Computed values

r²SCAN predicts that trigonal La2Ga6Al in No. 164 has a V/N of 20.5 A^3/atom.